Task: estimate the HSE12 result for NiNb2O6 [P42/mnm].
Answer: maximum spin magnetic moment on a single atom 1.779 μ_B

Q: What does PET-MAD-S 1.6 (machine-learned potential) give for MgAlInS2Te2 [C2]?
A: The lowest q = 0 optical phonon frequency ν_opt (minus sign if imaginary) is 56.82 cm-1.

Task: estimate the GGA-PBEsol result for Sr2LiAgIn4Pb2 [Amm2].
Answer: formation energy -0.3 eV/atom

Q: What does HSE06+BSE give for BaBe2ZnB2O6F2 [P-3, no. 147] (at 2 GPa)?
A: The Eb (lowest direct exciton) is 1.258 eV and the n at 589 nm including e–h interaction is 1.765.

Task: estimate the r2SCAN meta-GGA result for PbSnSSe [Pmm2, no. 25] (remark: doubtful).
Answer: mh* (harmonic average over directions) 0.202 m_0

Q: What does r2SCAN meta-GGA give for Ta4AlW5 [P4/mmm] (-2.4% biaxial strain in the (100) plane)?
A: The lattice parameter c is 15.02 angstrom, the mass density is 17.19 g/cm³, the mean NN distance is 2.746 angstrom, the shortest Al–neighbor distance in the first coordination shell is 2.672 angstrom, the distance from Al to its farthest first-shell neighbor is 3.357 angstrom and the relative change in the (100) interplanar spacing is 2.442 %.

Task: estimate the PBEsol+D3(BJ) result for In2TeSe [P-6m2] (remark: doubtful: it includes the strain energy of another functional's geometry).
Answer: formation energy -0.3 eV/atom

Task: estimate the r2SCAN meta-GGA result for WFeIr6 [P4/mmm].
Answer: V/N 14 Å^3/atom

Task: estimate the BEEF-vdW result for C6N6O3 [P2_1, no. 4].
Answer: electron band mass 2.67 m_0

Task: estimate the GGA-PBEsol result for MnTaNb [P3m1] (on the lattice of TiTaNb).
Answer: Debye temperature from elastic wave velocities 269.0 K

Task: estimate the GLLB-SC result for delafossite silver gallium oxide [R-3m, no. 166] (+1.5% biaxial strain in the (0001) plane).
Answer: electron band mass 0.34 m_0

Task: estimate the GW (G0W0 from HSE06) result for GeSi5 [C222, no. 21] (+3% biaxial strain in the (001) plane, other dimensions held).
Answer: calculated minimum vertical band gap 1.101 eV

Task: estimate the r2SCAN+D3(BJ) result for C7H6N4S [P-1, no. 2] (at 0.5 GPa).
Answer: unit-cell parameter a 3.746 angstrom, cell length b 8.495 angstrom, mass density 1.607 g/cm³, mean NN distance 1.227 angstrom, shortest C–neighbor distance in the first coordination shell 1.087 angstrom and distance from C to its farthest first-shell neighbor 1.482 angstrom

Task: estimate the PET-OMat-S (machine-learned potential) result for CrIr4Rh2Pd [P-4m2].
Answer: formation energy -0.1 eV/atom

Task: estimate the MS0 result for LiAlSiS4 [I-4, no. 82].
Answer: electron band mass 0.51 m_0

Task: estimate the PET-OMat-S (machine-learned potential) result for ordered LaHg3Si0.5Ge0.5 [Amm2, no. 38].
Answer: V/N 25 Å^3/atom